At the DFT (PBEsol) level, ordered Ga0.8Al0.2P0.2Sb0.8 [#160] shows a volume of 26.9 Å³/atom.